{"compound": "heavily Ge-doped γ-InSe (R3m), [Ge] = 3.4×10²⁰ cm⁻³ (2% of In sites)", "system": "bulk layered crystal, periodic neutral dopants, site beside 3 Se and 1 In (upper half of its layer, along z), undoped r2SCAN+rVV10 lattice, site symmetry 3m, no SOC", "method": "LAK on r2SCAN+rVV10 geometries", "remark": "not checked against measurements; another form is close in energy, and other methods may prefer it", "calculated ⟨E⟩ − E_v of the majority-spin impurity band in the bandgap [eV]": 0.87, "calculated in-gap impurity band minimum above the VBM (majority spin) [eV]": 0.71, "calculated majority-spin in-gap impurity band maximum above the valence band edge [eV]": 0.90, "occupation of the spin-up (majority) impurity band in the bandgap [%]": 100, "projection of the spin-up (majority) in-gap impurity band onto the Ge atom [%]": 22, "contribution of the atoms neighboring Ge to the majority-spin in-gap impurity band [%]": 49}
{"compound": "bare Cu(110) surface", "system": "Si atom (in SiH3; bonded to 3 H, and to 5 Cu of the surface) of the adsorbed product of the step SiH4 → SiH3* + H*, θ = 0.93 nm⁻²", "method": "RPBE ΔSCF on r2SCAN+rVV10 geometries", "remark": "its lab check passed, but had no case like this; the product may have lower forms", "Si 2p3/2 core-level binding energy relative to E_F (calibrated against one experimental peak) [eV]": 100.08}
{"compound": "freestanding rutile-type GeO2 (P42/mnm) nanosheet with (110) faces and a thickness of 4 cation layers", "system": "1 × (one O → 2 F) per face, 2×1 cell, 36 Å²", "method": "r2SCAN+rVV10", "remark": "not checked against measurements", "surface energy (mean of both faces, relative to the crystal and free HF and H2O at 0 K) [J/m2]": 0.66, "relative energy with respect to bulk rutile (P42/mnm) and isolated HF and H2O molecules at 0 K [meV per cation]": 183.7, "E(products) − E(reactants) per O replaced by 2 F when the clean slab reacts with HF and liberates H2O [eV]": -1.710, "vacuum-level difference ΔE_vac between the two sides (absolute value) [eV]": 0.00, "ionization energy shift with respect to the bare film (referenced to the bulk band edge, average of both faces) [eV]": 0.58}
{"compound": "amorphous InGaZnO4 of low density (4.75 g/cm³)", "system": "O atom (neighbours Ga at 2.01 Å (which has 4 O), Zn at 2.05 Å (4 O), Zn at 2.06 Å (4 O), In at 2.23 Å (6 O); 2.28 Å from the defect) at an O vacancy (charge +2; the missing O was bonded to 2 Ga and 2 Zn; nearest metals Ga at 1.7 Å, Zn at 2.1 Å, Ga at 2.5 Å, Zn at 2.7 Å and Ga at 3.1 Å)", "method": "LAK ΔSCF on r2SCAN geometries", "remark": "not checked against measurements; a learned potential made the glass; includes a lasting rearrangement of the glass; without the cell's charged background, about 0.2 eV higher per unit of positive charge", "E_B(O 1s) − ⟨E_B(O 1s, defect-free film)⟩ [eV]": 0.51}
{"compound": "0.5 ML O(3-fold hollow)/W(110)-(2×1)", "system": "surface W atom (bonded to H, O and 10 W, and to S of the adsorbate; 1.1 Å below the adsorbate-free surface's top heavy atom) beside reacted EtSH (split into C2H5S (on W) and H (on W)), θ = 0.88 nm⁻²", "method": "r2SCAN ΔSCF on r2SCAN+rVV10 geometries", "remark": "its lab check passed, but had no case like this; other products may be lower", "W 4f7/2 core-level binding energy relative to E_F (calibrated against one experimental peak) [eV]": 31.69, "W 4f7/2 relative binding energy (substrate line set to zero) [eV]": 0.30, "W 4f7/2 BE shift from the substrate line (initial-state part only) [eV]": 0.40, "final-state component of the W 4f7/2 CLS (referenced to the substrate line) [eV]": -0.10}
{"compound": "monoclinic gallium sesquioxide", "system": "Fe_Ga-C_O associate, charge +1, spin 2, on the Ga site with 6 O at a mean 2.00 Å and the O site with 3 Ga at a mean 1.87 Å, about Cs symmetry, nucleus: Ga with 6 O at 1.93 to 2.08 Å, 3.08 Å from the atom with the most spin, mean of 2 alike", "method": "DD-PBE0 on HSE06 geometries", "remark": "may be spin-contaminated", "⁶⁹Ga quadrupolar coupling constant C_Q [MHz]": 12.1, "integrated spin magnetization in the atom's Voronoi volume [electrons]": 0.003}
{"compound": "the transition state of the gas-phase protolysis Ga(CH3)F2 + HF → GaF3 + CH4", "system": "singlet path", "method": "ωB97X-D3(BJ)", "absolute frequency of the imaginary mode [1/cm]": 1158, "d(Ga–H) of the additional bond between the reactants [Å]": 1.84, "Mayer bond order of the additional Ga–H bond between the two reactants": 0.12, "Σq_Hirshfeld (atoms of reactant 1) [e]": 0.07}
{"compound": "normal spinel magnesium aluminium oxide", "system": "Ru_Mg defect", "method": "HSE06", "remark": "less sure for a partly filled d or f shell; the carriers may be the host's own; a charge may not be stable; the host's gap may be too narrow", "trap level E_t − E_v (3+/2+) [eV]": 0.50, "trap depth E_c − E_t (3+/2+) [eV]": 6.68}